Simulation summary

When a polar o-phase (Pca21) ZrO2 (001) film with 6 layers of metal ions and vacuum on both sides (1×2 slab, polar direction c, coverage of 2 OH⁻ (positive face) and 2 H⁺ (negative face) per 53 Å² cell, 1 substitutional Hf per cell on the Zr sublattice in the positive face's first cation plane) is calculated with r2SCAN+rVV10 (remark: this method missed its lab check), the segregation energy from the film's middle (negative if favorable) is 0.025 eV per Hf. We ran LDA on r2SCAN+rVV10 geometries on free-standing TiO2 in the rutile structure (P42/mnm, (110) slab, thickness = 6 cation layers) (2x1 cell, bare film, Hf-doped at 1 Ti sites, cell area 38 Å², dopants in the 2nd cation layer) (remark: the same calculation in r2SCAN+rVV10 missed its lab check) and found that its segregation energy from the film's middle (negative if favorable) is -0.027 eV per Hf.